Zn3V2O8 (Cmce): theory against experiment

Density. Measurements give 5000 kg/m³, or 5 g/cm³. Calculations give 4.94 g/cm³ with r2SCANh, 4.91 g/cm³ with r2SCAN+U, 4.835 g/cm³ with derived from the RPA on the volume (on r2SCAN's orbitals), 4.91 g/cm³ with DFT-r2SCAN, 4.99 g/cm³ with r2SCAN0, 4.96 g/cm³ with r2SCAN+D4, 4.96 g/cm³ with r2SCAN+rVV10 and 4.86 g/cm³ with DFT-HSE06.